Eu4SeSTe2 in P4/mmm, 1 + 1 superlattice by PET-OMat-S (machine-learned potential) => isotropic shear modulus μ (Hill approximation) 26.37 GPa, Young's modulus (Voigt–Reuss–Hill average) 64.01 GPa, second-order elastic constant C11 71.55 GPa, second-order elastic constant C12 33.48 GPa, second-order elastic constant C13 6.91 GPa, second-order elastic constant C33 97.86 GPa
HfSTe, two-dimensional structure, two layers, turned 180°, Te over S by GGA-PBE => electronic density of states near the Fermi level (within about 0.2 eV) 0.164 states/eV per atom
Co₆NiPd in Pmm2, orthorhombic, 1 + 1 superlattice by GGA-PBEsol => E_form 0.05 eV/atom
TaTiNb₂C₂ in P3m1, trigonal, 1 + 1 superlattice by vdW-DF-cx => electronic density of states near the Fermi level (within about 0.4 eV) 0.602 states/eV per atom
Nb₂AsP in Imm2, orthorhombic by RPBE => mean atomic volume 17.3 Å³ per atom
Ag₅CuIn₂ in Pmm2, orthorhombic by rSCAN => electronic density of states near the Fermi level (within about 0.4 eV) 0.310 states/eV per atom
InAuB₂C₂ in P3̄m1, trigonal by rVV10 => electronic density of states near the Fermi level (within about 0.4 eV) 0.341 states/eV per atom
PbBi₂Te₄, two-dimensional structure, two layers, parallel, Te over a deeper Te by rev-vdW-DF2 => ionization potential (IP) 5.20 eV
In₂GaSb₃ in I4̄m2, tetragonal by r²SCAN => lattice parameter a 4.545 angstrom, unit cell dimension c 19.24 angstrom, density 5.555 g/cm^3, mean distance to the closest neighbouring atom 2.761 angstrom, average nearest-neighbor distance around Sb (CN = 4) 2.782 angstrom
CsRbO2 in Pmmm, 2 + 2 superlattice by MACE-MPA-0+D3(BJ) (machine-learned potential) => bulk modulus 24 GPa
BaTaO3 in Pm-3m by GGA-PBEsol => calculated bandgap energy 0.00 eV
CdAg in P-3m1, 2 + 2 superlattice by GGA-PBE => calculated bandgap energy 0.00 eV; vs expt.: CdAg (Pm-3m): band gap 0 eV (metallic, no gap)
anatase HfO2 in I41/amd by DFT-LDA => direction-averaged optical dielectric constant 4.165, long-wavelength refractive index n∞ averaged over polarisation directions 2.041, refractive index difference ne − no -0.027; vs expt.: HfO2 (phase not stated): electronic permittivity 4 (from refractive index squared), refractive index 1.95 (infrared)
ScAlIn2N4 in P2/m, 1 + 1 superlattice by GGA-PBE => effective mass of electrons 0.14 m0
Cs2Ca2Br3Cl3 in P-3m1, 2 + 2 superlattice by PET-OMAD-S+D3(BJ) (machine-learned potential) => mean atomic volume 31.7 Å³ per atom
In₂NaLiO₂ in P4/mmm, tetragonal, 1 + 1 superlattice by GGA-PBE (remark: doubtful: the k-mesh, or the interpolation on it, may be too coarse) => electronic density of states near the Fermi level (within about 0.4 eV) 0.211 states/eV per atom
Ga2Al2Se3S3 in P1, 1 + 1 superlattice by GGA-PBE => E_form -0.78 eV/atom
Bi₂SeTe₂, two-dimensional structure by HSE06@PBE => calculated minimum direct band gap 1.711 eV
CoPtGeSi in P4mm, tetragonal by PET-OMat-S (machine-learned potential) => second-order elastic constant C44 78.54 GPa, frequency of the highest optical mode at Γ in the computed cell 294.9 1/cm, Poisson's ratio (Voigt–Reuss–Hill average) 0.349
YScIn in P3m1, trigonal, 2 + 2 superlattice by SevenNet-0 (machine-learned potential) => θD^el 148.5 K
SnPtS₄ in C2/m, monoclinic by DFT-LDA (remark: doubtful) => directional harmonic mean hole mass ⟨1/mh*⟩⁻¹ 0.493 m0
GdYO₃ in P3m1, trigonal by RPBE => net magnetization 1.40 Bohr magnetons per atom
CsRbSe in P4/nmm, tetragonal, 3 + 3 superlattice by GGA-PBEsol => E_form -1.07 eV/atom
HfNbSi₂C₄ in P3m1, trigonal, 2 + 2 superlattice by GGA-PBEsol => density 6.208 g/cm^3, mean distance to the closest neighbouring atom 1.951 angstrom, lattice parameter a 3.265 angstrom, unit cell dimension c 21.77 angstrom, average nearest-neighbor distance around Hf (CN = 4) 2.113 angstrom, average nearest-neighbor distance around Nb (CN = 4) 2.076 angstrom